Computed values

| formula | case | functional | remark | result |
|---|---|---|---|---|
| the reaction CH3CH(CH3)OH* → CH3CH(CH3)O* + H* on Ru(0001) precovered with 1.3 PhEt per nm² | 1.59 nm² cell, PhEt: ethylbenzene | harmonic transition-state theory on rev-vdW-DF2 | this method missed its lab check on clean surfaces' barriers; may be too fast, as any rise to the separated fragments isn't counted | log10 of the rate constant of the forward reaction in s⁻¹ at 200 °C 8.9; log10 of the rate constant of the forward reaction in s⁻¹ at 300 °C 9.6; log10 of the rate constant of the forward reaction in s⁻¹ at 400 °C 10.1 |
| HCHO* dissociation into HCO* + H* on the Mo(110) surface at an acac coverage of 2.3 nm⁻² | 1.75 nm² cell, acac: acetylacetonate | harmonic transition-state theory on optB88-vdW//rev-vdW-DF2 | the same calculation in rev-vdW-DF2 missed its lab check on clean surfaces' barriers; the layer has a lower arrangement that the search missed | log10 of the rate constant of the forward reaction in s⁻¹ at 200 °C 12.0; log10 of the rate constant of the forward reaction in s⁻¹ at 300 °C 12.2; log10 of the rate constant of the forward reaction in s⁻¹ at 400 °C 12.4 |
| surface reaction SiH4(ads) + Br(ads) → SiH3(ads) + HBr(ads) on Si-terminated hexagonal MoSi2(10-11) | - | harmonic transition-state theory on RPBE//rev-vdW-DF2 | the surface itself rearranges | log10 of the forward rate constant in site⁻¹ s⁻¹ at 200 °C and unit coverages -6.8; log10 of the forward rate constant in site⁻¹ s⁻¹ at 300 °C and unit coverages -3.6; log10 of the forward rate constant in site⁻¹ s⁻¹ at 400 °C and unit coverages -1.3 |
| the reaction Ru(EtCp)2* → Ru(EtCp)* + (EtCp)* on Al-terminated RuAl(100) precovered with 4.3 C2H5 per nm² | 1.61 nm² cell | harmonic transition-state theory on r2SCAN+rVV10//rev-vdW-DF2 | the same calculation in rev-vdW-DF2 missed its lab check on clean surfaces' barriers; the saddle has no imaginary mode on a rigid slab; DFT didn't follow the whole path; may be too fast, as any rise to the separated fragments isn't counted | log10 of the rate constant of the forward reaction in s⁻¹ at 200 °C -15.0; log10 of the rate constant of the forward reaction in s⁻¹ at 300 °C -10.1; log10 of the rate constant of the forward reaction in s⁻¹ at 400 °C -6.7; log₁₀ of the reaction probability per gas-surface collision at 300 °C, without blocking by the layer -22.3 |
| Ni(C2H5)Cl* + H* → NiCl* + C2H6* on Al-terminated Ni2Al3(10-11) | - | harmonic transition-state theory on rev-vdW-DF2 | this method missed its lab check on barriers; the saddle is only one stage's, and another may be higher; DFT didn't follow the whole path | log10 of the forward rate constant in site⁻¹ s⁻¹ at 200 °C and unit coverages 2.8; log10 of the forward rate constant in site⁻¹ s⁻¹ at 300 °C and unit coverages 4.6; log10 of the forward rate constant in site⁻¹ s⁻¹ at 400 °C and unit coverages 5.9; log10 of the reverse rate constant in s⁻¹ at 300 °C, per site at unit coverages 4.6 |
| Si3H8(ads) → SiH3SiHSiH3(ads) + H(ads) on iPr-amd-precovered (1.3 nm⁻²) Ni/Si-terminated NiSi(111) | 1.54 nm² cell, iPr-amd: N,N'-diisopropylacetamidinate | harmonic transition-state theory on r2SCAN+rVV10//rev-vdW-DF2 | the same calculation in rev-vdW-DF2 missed its lab check on clean surfaces' barriers; an adsorbed state may be short-lived; only a state on top of the layer, and a chemisorbed one may have been missed; it may split as it lands; a lower path, on which other bonds change too, may exist | log10 of the rate constant of the forward reaction in s⁻¹ at 200 °C 7.6; log10 of the rate constant of the forward reaction in s⁻¹ at 300 °C 8.3; log10 of the rate constant of the forward reaction in s⁻¹ at 400 °C 8.8 |
| surface dissociation step CH2CCH* + * → CHCCH* + H* on N/Ti-terminated TiN(100) | - | harmonic transition-state theory on RPBE//rev-vdW-DF2 | - | log10 of the rate constant of the forward reaction in s⁻¹ at 200 °C -7.1; log10 of the rate constant of the forward reaction in s⁻¹ at 300 °C -3.6; log10 of the rate constant of the forward reaction in s⁻¹ at 400 °C -1.2; log10 of the reverse rate constant in s⁻¹ at 300 °C, per site at unit coverages 6.7 |
| reaction Ir(MeCp)(chd)* + O* → Ir(chd)* + cyclo[C(CH3)(O)CHCHCHCH]* on Ir(211) | chd: 1,3-cyclohexadiene | harmonic transition-state theory on r2SCAN+rVV10//rev-vdW-DF2 | the same calculation in rev-vdW-DF2 missed its lab check on barriers; an adsorbate's ring lies on the surface, and has nearly left its metal; the saddle is only one stage's, and another may be higher; a much lower path may exist; DFT didn't follow the whole path | log10 of the forward rate constant in site⁻¹ s⁻¹ at 200 °C and unit coverages -31.9; log10 of the forward rate constant in site⁻¹ s⁻¹ at 300 °C and unit coverages -23.9; log10 of the forward rate constant in site⁻¹ s⁻¹ at 400 °C and unit coverages -18.3 |
| reaction Ni(tmeda)Cl2* + Al* → Ni(tmeda)Cl* + AlCl* on Al/Ni-terminated NiAl(110) precovered with 12.2 Al per nm² | 1.64 nm² cell, tmeda: tetramethylethylenediamine | harmonic transition-state theory on RPBE//rev-vdW-DF2 | an adsorbed state may be short-lived; it may split as it lands; the surface itself rearranges; may be too fast, as any rise to the separated fragments isn't counted | log10 of the forward rate constant in site⁻¹ s⁻¹ at 200 °C and unit coverages 7.3; log10 of the forward rate constant in site⁻¹ s⁻¹ at 300 °C and unit coverages 8.2; log10 of the forward rate constant in site⁻¹ s⁻¹ at 400 °C and unit coverages 8.8 |
| SiH3SiH* → SiH3* + SiH* on HfSi(210) (Si-term., b < c < a) | - | harmonic transition-state theory on RPBE//rev-vdW-DF2 | an adsorbate has partly split | log10 of the rate constant of the forward reaction in s⁻¹ at 200 °C 5.3; log10 of the rate constant of the forward reaction in s⁻¹ at 300 °C 6.6; log10 of the rate constant of the forward reaction in s⁻¹ at 400 °C 7.5 |
| the reaction WOF4* → WOF3* + F* on Si-terminated tetragonal WSi2(112) precovered with 18.5 W per nm² | 1.24 nm² cell | harmonic transition-state theory on RPBE//rev-vdW-DF2 | an adsorbed state may be short-lived; it may split as it lands; the layer is metastable; only an estimate, as no saddle converged; may be too fast, as any rise to the separated fragments isn't counted | log10 of the rate constant of the forward reaction in s⁻¹ at 200 °C 12.7; log10 of the rate constant of the forward reaction in s⁻¹ at 300 °C 12.7; log10 of the rate constant of the forward reaction in s⁻¹ at 400 °C 12.7 |
| surface reaction CHCHCCHCHCHCCO_ads → CHCHCCHCHCHC_ads + CO_ads over Rh(100) | - | harmonic transition-state theory on RPBE//rev-vdW-DF2 | - | log10 of the rate constant of the forward reaction in s⁻¹ at 200 °C 6.7; log10 of the rate constant of the forward reaction in s⁻¹ at 300 °C 7.9; log10 of the rate constant of the forward reaction in s⁻¹ at 400 °C 8.7; log10 of the reverse rate constant in s⁻¹ at 300 °C, per site at unit coverages 0.3 |
| reaction Ti(N(CH3)2)3(Cp)* → Ti(CH3NCH2)(N(CH3)2)2(Cp)* + H* on Si-terminated C49-TiSi2(021) (axes a < c < b) | - | harmonic transition-state theory on r2SCAN+rVV10//rev-vdW-DF2 | the same calculation in rev-vdW-DF2 missed its lab check on barriers | log10 of the rate constant of the forward reaction in s⁻¹ at 200 °C 6.3; log10 of the rate constant of the forward reaction in s⁻¹ at 300 °C 7.8; log10 of the rate constant of the forward reaction in s⁻¹ at 400 °C 8.8; log10 of the reverse rate constant in s⁻¹ at 300 °C, per site at unit coverages 3.8; base-10 logarithm of the reactive sticking coefficient at 300 °C -1.5 |
| reaction cyclo[C(CHCH2)CHCHCHCH]* → cyclo[C(CCH2)CHCHCHCH]* + H* on Ni-terminated δ-Ni2Si(100) (axes b < a < c) precovered with 15.3 Si per nm² | surface cell area 1.05 nm² | harmonic transition-state theory on r2SCAN+rVV10//rev-vdW-DF2 | the same calculation in rev-vdW-DF2 missed its lab check on clean surfaces' barriers; the barrier may be too high, as the path starts above the reactants' lowest state | log10 of the rate constant of the forward reaction in s⁻¹ at 200 °C -5.2; log10 of the rate constant of the forward reaction in s⁻¹ at 300 °C -2.0; log10 of the rate constant of the forward reaction in s⁻¹ at 400 °C 0.3 |
| MoF5* + SiI3* -> MoF4* + SiFI3* on Si-terminated Mo5Si3 (110) | - | harmonic transition-state theory on r2SCAN+rVV10//rev-vdW-DF2 | the same calculation in rev-vdW-DF2 missed its lab check on barriers | log10 of the forward rate constant in site⁻¹ s⁻¹ at 200 °C and unit coverages 1.3; log10 of the forward rate constant in site⁻¹ s⁻¹ at 300 °C and unit coverages 3.5; log10 of the forward rate constant in site⁻¹ s⁻¹ at 400 °C and unit coverages 5.0 |
| breakdown of CHCC already adsorbed on Si/Ti-terminated Ti5Si3(0001) into CH* and C2* | - | harmonic transition-state theory on r2SCAN+rVV10//rev-vdW-DF2 | the same calculation in rev-vdW-DF2 missed its lab check on barriers; run without spin, with rev-vdW-DF2's change with spin added; the program warned about an electronic state | log10 of the rate constant of the forward reaction in s⁻¹ at 200 °C -2.5; log10 of the rate constant of the forward reaction in s⁻¹ at 300 °C 0.3; log10 of the rate constant of the forward reaction in s⁻¹ at 400 °C 2.2 |
| reaction TaCp(NH)(CO)2* → TaCp(CO)2* + NH* on N-terminated ε-TaN(10-11) | - | harmonic transition-state theory on r2SCAN+rVV10//rev-vdW-DF2 | the same calculation in rev-vdW-DF2 missed its lab check on barriers; the barrier may be far too high, as the path may not begin at the reactant's lowest pose; only an estimate, as no saddle converged | log10 of the rate constant of the forward reaction in s⁻¹ at 200 °C 5.6; log10 of the rate constant of the forward reaction in s⁻¹ at 300 °C 6.9; log10 of the rate constant of the forward reaction in s⁻¹ at 400 °C 7.8 |
| reaction Al(C2H5)(Cp)* → Al(Cp)* + C2H5* on Al/Cu-terminated θ-CuAl2(101) | - | harmonic transition-state theory on RPBE//rev-vdW-DF2 | - | log10 of the rate constant of the forward reaction in s⁻¹ at 200 °C 7.3; log10 of the rate constant of the forward reaction in s⁻¹ at 300 °C 8.2; log10 of the rate constant of the forward reaction in s⁻¹ at 400 °C 8.8; log10 of the reverse rate constant in s⁻¹ at 300 °C, per site at unit coverages 3.5 |
| reaction TiCpCl3* → TiCpCl2* + Cl* on Al-terminated Al3Ti(110) precovered with 2.9 CH3CH(CH2)CH3 per nm² | surface cell area 1.4 nm² | harmonic transition-state theory on RPBE//rev-vdW-DF2 | the program warned about an electronic state; the layer rearranges into a higher form than its reference, and a lower one may exist; the search may have missed a lower arrangement of the layer; may be too fast, as any rise to the separated fragments isn't counted; the reactant is unbound in this method, so this means little | log10 of the rate constant of the forward reaction in s⁻¹ at 200 °C -1.9; log10 of the rate constant of the forward reaction in s⁻¹ at 300 °C 0.4; log10 of the rate constant of the forward reaction in s⁻¹ at 400 °C 2.0 |
| decomposition of adsorbed Co(CH3NC(CH3)NCH2)(Me-amd) to adsorbed Co(Me-amd) and adsorbed CH3NC(CH3)NCH2 on the Co/Si-terminated (110) surface of CoSi2 | Me-amd: N,N'-dimethylacetamidinate | harmonic transition-state theory on r2SCAN+rVV10//rev-vdW-DF2 | the same calculation in rev-vdW-DF2 missed its lab check on barriers | log10 of the rate constant of the forward reaction in s⁻¹ at 200 °C 10.5; log10 of the rate constant of the forward reaction in s⁻¹ at 300 °C 11.3; log10 of the rate constant of the forward reaction in s⁻¹ at 400 °C 11.8; log10 of the reverse rate constant in s⁻¹ at 300 °C, per site at unit coverages -10.1 |
| reaction Si3H8* → SiH3SiH2* + SiH3* on Si-terminated PtSi(011) (axes b < a < c) precovered with 3.8 CH2CHCH2 per nm² | surface cell area 1.58 nm² | harmonic transition-state theory on RPBE//rev-vdW-DF2 | the layer rearranges into a higher form than its reference, and a lower one may exist; a lower path, on which other bonds change too, may exist; the reactant is unbound in this method, so this means little | log10 of the rate constant of the forward reaction in s⁻¹ at 200 °C -17.6; log10 of the rate constant of the forward reaction in s⁻¹ at 300 °C -12.4; log10 of the rate constant of the forward reaction in s⁻¹ at 400 °C -8.9 |
| reaction Zr(CH3CH(CH2)CH3)F3* + H* → ZrF3* + CH3CH(CH3)CH3* on Al-terminated D023-ZrAl3(110) | - | harmonic transition-state theory on r2SCAN+rVV10//rev-vdW-DF2 | the same calculation in rev-vdW-DF2 missed its lab check on barriers | log10 of the forward rate constant in site⁻¹ s⁻¹ at 200 °C and unit coverages -1.3; log10 of the forward rate constant in site⁻¹ s⁻¹ at 300 °C and unit coverages 1.5; log10 of the forward rate constant in site⁻¹ s⁻¹ at 400 °C and unit coverages 3.4; log10 of the reverse rate constant in s⁻¹ at 300 °C, per site at unit coverages 4.2 |
| reaction NiCp(NO)* → Ni(Cp)* + NO* on Si-terminated NiSi2(111) precovered with 5.2 I per nm² | surface cell area 1.15 nm² | harmonic transition-state theory on optB88-vdW//rev-vdW-DF2 | the same calculation in rev-vdW-DF2 missed its lab check on clean surfaces' barriers; an adsorbed state may be short-lived; may be too fast, as any rise to the separated fragments isn't counted | log10 of the rate constant of the forward reaction in s⁻¹ at 200 °C 8.3; log10 of the rate constant of the forward reaction in s⁻¹ at 300 °C 9.2; log10 of the rate constant of the forward reaction in s⁻¹ at 400 °C 9.9 |
| surface dissociation step Hf(NH2)I* + * → Hf(NH2)* + I* on Hf/N-terminated HfN(100) | - | harmonic transition-state theory on optB88-vdW//rev-vdW-DF2 | the same calculation in rev-vdW-DF2 missed its lab check on barriers; close to its periodic image, so may depend on the cell's size; no saddle was found on the path | log10 of the rate constant of the forward reaction in s⁻¹ at 200 °C 4.2; log10 of the rate constant of the forward reaction in s⁻¹ at 300 °C 5.9; log10 of the rate constant of the forward reaction in s⁻¹ at 400 °C 7.1; log10 of the reverse rate constant in s⁻¹ at 300 °C, per site at unit coverages 13.1 |